DFT results

## C on O's site with added F near the interface of amorphous SiO2 on amorphous InGaZnO4 (model 2), 3.7 Å into the amorphous InGaZnO4 from interface 1
HSE06 results
remark: one site in one model; shallow levels aren't counted; includes a wider rearrangement of the stack
stable charge across the gap of amorphous InGaZnO4: 5 e